DFT results

[ωB97X-D3(BJ)] gaseous AuMe(CO)⁺, doublet, cation of: carbonyl(methyl)gold: shortest Au–C bond length (central atom to ligand) = 2.041 Å, longest center-to-ligand Au–C distance = 2.142 Å, θ(C–Au–C) = 180 deg
[PBE0-D3(BJ)] gaseous AuMe3(C2Me2), C2Me2: 2-butyne: shortest center-to-ligand Au-C distance = 2.030 Å, longest Au–C coordination distance at the Au center = 2.374 Å, IAO net atomic charge on the central gold atom = 1.00 e, Bader charge of the central Au atom = 0.44 e